Computed values

PBE0-D3(BJ)//ωB97X-D3(BJ) run on dissociation of an isolated CBr2I2 molecule into CBrI2 and Br⁻ upon capture of a free electron (remark: not checked against measurements) finished: thermochemical reaction threshold ΔE(0 K) = -1.15 eV
B2GP-PLYP-D3(BJ)//ωB97X-D3(BJ) run on electron-impact cracking of SiF3Br gas to SiF3⁺ + Br + 2e⁻ (remark: not checked against measurements) finished: thermochemical reaction threshold ΔE(0 K) = 13.28 eV
r2SCAN-D4//ωB97X-D3(BJ) run on gas-phase DEA reaction e⁻ + CaI → Ca + I⁻ (remark: not checked against measurements) finished: thermochemical reaction threshold ΔE(0 K) = 0.18 eV
ωB97M-V//ωB97X-D3(BJ) run on electron-impact fragmentation of CoH2Cl gas into a rearranged CoHCl⁺ cation and the atomic anion H⁻ (remark: not checked against measurements; unsure, as CCSD(T) disagrees; a ground state's spin is unsure; a species has a lower, rearranged form) finished: thermochemical reaction threshold ΔE(0 K) = 8.41 eV
B2GP-PLYP-D3(BJ)//ωB97X-D3(BJ) run on electron-induced ion-pair dissociation of gaseous NbCl5(OH2) into H2O⁺ and NbCl5⁻ (remark: not checked against measurements) finished: thermochemical reaction threshold ΔE(0 K) = 10.04 eV
PBE0-D3(BJ)//ωB97X-D3(BJ) run on the gas-phase dissociative ionization e⁻ + BCl2(NHMe) → BCl2 + NHMe⁺ (rearranged) + 2 e⁻ (remark: not checked against measurements) finished: thermochemical reaction threshold ΔE(0 K) = 11.54 eV
ωB97M-V//ωB97X-D3(BJ) run on electron-impact ion-pair formation from gas-phase CF2BrI giving CF2Br⁺ and I⁻ (remark: not checked against measurements) finished: thermochemical reaction threshold ΔE(0 K) = 7.36 eV
B2GP-PLYP-D3(BJ)//ωB97X-D3(BJ) run on gas-phase DEA reaction SiFCl2 + e⁻ → SiFCl⁻ + Cl (remark: not checked against measurements) finished: thermochemical reaction threshold ΔE(0 K) = 2.00 eV
CCSD(T)//ωB97X-D3(BJ) run on gas-phase dissociative ionization e⁻ + Si(nBu)Cl2 → SiCl2⁺ + nBu + 2 e⁻ (remark: not checked against measurements) finished: thermochemical reaction threshold ΔE(0 K) = 11.54 eV
PBE0-D3(BJ)//ωB97X-D3(BJ) run on gas-phase ion-pair formation e⁻ + pyrazole → C3H3N2⁺ (SMILES C1=C[N]N=C1) + H⁻ + e⁻ (remark: not checked against measurements) finished: thermochemical reaction threshold ΔE(0 K) = 13.43 eV
B2GP-PLYP-D3(BJ)//ωB97X-D3(BJ) run on gas-phase dissociative ionization e⁻ + SiMe2(NCO) → SiMe2 + NCO⁺ + 2 e⁻ (remark: not checked against measurements) finished: thermochemical reaction threshold ΔE(0 K) = 15.97 eV
r2SCAN-D4//ωB97X-D3(BJ) run on gas-phase dissociative ionization e⁻ + ZnMeF → ZnF⁺ + CH3 + 2 e⁻ (remark: not checked against measurements) finished: thermochemical reaction threshold ΔE(0 K) = 12.73 eV
B2GP-PLYP-D3(BJ)//ωB97X-D3(BJ) run on ionizing collision of an electron with a free TaF2(NH2) molecule producing TaF(NH2) + F⁺ + 2e (remark: not checked against measurements; a ground state's spin is unsure; spin-contaminated) finished: thermochemical reaction threshold ΔE(0 K) = 23.98 eV
B2GP-PLYP-D3(BJ)//ωB97X-D3(BJ) run on electron-impact cracking of InH(NH2)2 gas to In(NH2)2⁺ + H + 2e⁻ (remark: not checked against measurements) finished: thermochemical reaction threshold ΔE(0 K) = 9.59 eV
r2SCAN-D4//ωB97X-D3(BJ) run on dissociation of an isolated OsOCl4 molecule into OsCl4 and O⁻ upon capture of a free electron (remark: not checked against measurements; a ground state's spin is unsure) finished: thermochemical reaction threshold ΔE(0 K) = 3.41 eV
r2SCAN-D4//ωB97X-D3(BJ) run on gas-phase dissociative electron attachment e⁻ + ZnMeI → ZnI⁻ + CH3 (remark: not checked against measurements) finished: thermochemical reaction threshold ΔE(0 K) = 0.65 eV
PBE0-D3(BJ)//ωB97X-D3(BJ) run on the gas-phase ion-pair formation e⁻ + MoO → Mo⁺ + O⁻ + e⁻ (remark: not checked against measurements) finished: thermochemical reaction threshold ΔE(0 K) = 10.87 eV
ωB97M-V//ωB97X-D3(BJ) run on dissociation of an isolated MoH2 molecule into MoH and H⁻ upon capture of a free electron (remark: not checked against measurements) finished: thermochemical reaction threshold ΔE(0 K) = 1.68 eV
ωB97M-V//ωB97X-D3(BJ) run on gas-phase dissociative electron attachment e⁻ + AsH2Ph → AsH2 + Ph⁻ (remark: not checked against measurements) finished: thermochemical reaction threshold ΔE(0 K) = 1.98 eV
B2GP-PLYP-D3(BJ)//ωB97X-D3(BJ) run on the gas-phase dissociative electron attachment e⁻ + BFBr → BBr + F⁻ (remark: not checked against measurements) finished: thermochemical reaction threshold ΔE(0 K) = 2.22 eV
r2SCAN-D4//ωB97X-D3(BJ) run on ionizing collision of an electron with a free RuOCl3 molecule producing RuOCl2 + Cl⁺ + 2e (remark: not checked against measurements; a ground state's spin is unsure) finished: thermochemical reaction threshold ΔE(0 K) = 15.72 eV
CCSD(T)//ωB97X-D3(BJ) run on the gas-phase ion-pair formation e⁻ + MgH(NHMe) → MgH⁻ + NHMe⁺ (rearranged) + e⁻ (remark: not checked against measurements) finished: thermochemical reaction threshold ΔE(0 K) = 8.37 eV
r2SCAN-D4//ωB97X-D3(BJ) run on ionizing collision of an electron with a free SnF2(NH2)2 molecule producing SnF(NH2)2 + F⁺ + 2e (remark: not checked against measurements) finished: thermochemical reaction threshold ΔE(0 K) = 22.24 eV
r2SCAN-D4//ωB97X-D3(BJ) run on gas-phase dissociative ionization e⁻ + ZrEtCl3 → ZrCl3 + C2H5⁺ + 2 e⁻ (remark: not checked against measurements) finished: thermochemical reaction threshold ΔE(0 K) = 10.93 eV